Computed values

When the neutral point defect Ba(Sr) in barium strontium sulfide (BaSr2S3) in P-3m1 (vs. pure elements, 24 atoms/cell) is calculated with hybrid DFT (HSE06) (remark: doubtful: it includes the strain energy of another functional's geometry), the defect formation energy is 0.12 eV.

We ran WC on the (010) surface of ScSbTe3 in Pnma (6.3 Å film) and found that its electron affinity is 4.63 eV.

We ran N12-SX on the (010) surface of Mg2Nb2O7 in C2/m (8.7 Å film) and found that its computed smallest direct gap is 5.543 eV.

When Fe substituting for Ni in VRuNiGa in I-4m2 (1 in 8) is calculated with PET-OMat-S (machine-learned potential), the substitution energy is 0.23 eV.

We ran DFT-PBEsol on scandium bismuth aluminum oxide (ScBi2AlO6) in P21/c and found that its lattice constant a is 5.431 Å, its lattice constant b is 5.604 Å, its lattice constant c is 9.482 Å, its density is 8.220 g/cm³, its mean distance to the nearest neighbour is 2.024 Å and its β of the conventional cell is 124.9 °.

When the Ta-Nb-Al compound TaNb2Al9 in C2/m is calculated with DFT (r2SCAN), the energy of formation is -0.45 eV per atom.

We ran hybrid DFT (HSE06) on a (0001)-cut slab of Hf-Ta-Nb compound HfTa2Nb2 (film thickness ~10 Å, plane indexed on the ordered lattice) and found that its work function is 3.97 eV.

We ran DFT (r2SCAN) on a (1 1 0)-oriented surface of Sc-Ni-Cu compound Sc4NiCu3 in P4/mmm (slab thickness = 4.5 Å) and found that its surface energy is 1.33 J/m².

When the (110) surface of Ta4Rh in I4/m (5.0 Å film) is calculated with r2SCAN+D3(BJ)-ATM, the computed band gap is 0.00 eV.

When Sr3Sb2S4Te2 in R-3m is calculated with r2SCAN+D3(BJ), the lattice constant a is 4.214 Å and the lattice constant c is 61.25 Å.

When chalcopyrite silver gallium sulfide is calculated with DFT (r2SCAN) (remark: doubtful), the elastic Debye temperature is 251.8 K. In experiments on AgGaS2 (I-42d), the Debye temperature is 255 K (single crystal).

We ran SevenNet-0 (machine-learned potential) on a (1 0 0)-oriented surface of Pd-Zn compound PdZn8 in I4/mmm (slab thickness = 8.1 Å) and found that its surface energy is 0.88 J/m².

We ran DFT-PBEsol on the (100) surface of TiIrAl2 in I-4m2 (9.7 Å film) and found that its surface energy is 2.03 J/m².

We ran SG4 on a (1 0 0)-oriented surface of dreyerite (bismuth vanadate) (slab thickness = 11.0 Å) (remark: doubtful: it includes the strain energy of another functional's geometry) and found that its surface energy is 0.30 J/m².

When a (1 1 0)-oriented surface of Zr-In-Al compound Zr3In2Al in P4/mmm (slab thickness = 6.5 Å) is calculated with hybrid DFT (HSE06), the density of states within about 0.2 eV of the Fermi level is 0.801 states/eV per atom.

When the point defect P(Si) in GeSiC3 in R-3m (site fraction 1/8) is calculated with DFT (r2SCAN), the substitution energy is 1.52 eV.

When the point defect Zr(Ti) in Ti-Nb-Ga compound TiNb6Ga in Amm2 (site fraction 1/4) is calculated with DFT-PBEsol, the density of states within about 0.4 eV of the Fermi level is 1.005 states/eV per atom.

We ran hybrid DFT (HSE06) on Sn substituting for Pt in L12 Fe3Pt in Pm-3m (1 in 8) (remark: doubtful: the cells may be in different spin or electronic states, so their differences needn't come from the stated change) and found that its density of states within about 0.4 eV of the Fermi level is 0.380 states/eV per atom, its spin polarisation near the Fermi level is -45.02 %, its net spin moment of the cell is 77.04 μB and its largest spin moment on one atom is 3.318 μB.

We ran DFT-PBEsol on a (110)-cut slab of Gd-Hg compound GdHg (t ≈ 13 Å, outermost Gd atoms replaced with Mn) and found that its work function is 3.92 eV.

When the (100) surface of Ba6Mg5Ag in Cmmm (9.0 Å film) is calculated with AM05 (remark: doubtful: it includes the strain energy of another functional's geometry), the surface energy is 0.58 J/m².

We ran DFT (r2SCAN) on the neutral point defect v(Ru) in Zr-Ru-In compound Zr6RuIn in R-3 (supercell size: 32 atoms) and found that its density of states within about 0.4 eV of the Fermi level is 0.952 states/eV per atom.

We ran HSE03 on the (10-10) surface of Mg6RhBi2 in P-62m (21.1 Å film) and found that its computed band gap is 0.00 eV.

We ran DFT (LDA) on P substituting for Te in Cd3HgSe2Te2 in Amm2 (1 in 8) and found that its computed gap between filled and empty levels is 0.000 eV.

We ran DFT-PBEsol on Ir substituting for Si in Bi4Si3O12 in I-43d (1 in 6) and found that its substitution energy is 9.19 eV.

When the point defect Bi(Ge) in GeCr2VSe6 in R3 (site fraction 1/4) is calculated with MACE-MPA-0 (machine-learned potential), the substitution energy is 0.12 eV.

When the point defect Fe(Rh) in W-Rh compound WRh3 in P63/mmc (site fraction 1/18) is calculated with hybrid DFT (HSE06) (remark: doubtful: the cells may be in different spin or electronic states, so their differences needn't come from the stated change), the substitution energy is 0.46 eV.

We ran DFT-PBEsol on copper gold indium antimonide (Cu2Au2InSb) in Imm2 and found that its energy of formation is -0.01 eV per atom.

We ran DFT (r2SCAN) on the (100) surface of Ru2AlP in Cmcm (4.6 Å film) and found that its surface energy is 2.28 J/m².

When the In3NAsSb (0 1 0) surface in Cm (slab thickness = 6.1 Å) is calculated with DFT (LDA) (remark: doubtful: it includes the strain energy of another functional's geometry), the surface energy is 0.67 J/m².

When the point defect P(As) in AuTi4AsN2 in P-6m2 (site fraction 1/4) is calculated with r2SCAN+SOC, the density of states within about 0.4 eV of the Fermi level is 0.449 states/eV per atom.

When the point defect Br(Te) (site 4 of 4) in a sheet of TiZrSe2Te2 (site fraction 1/12) is calculated with DFT-PBEsol, the work function is 4.94 eV.

When a (1 0 0)-oriented surface of Sc-Cu-Sn compound Sc2Cu2Sn in P4/mbm (slab thickness = 10.6 Å) is calculated with DFT (r2SCAN) (remark: doubtful), the density of states within about 0.2 eV of the Fermi level is 0.715 states/eV per atom.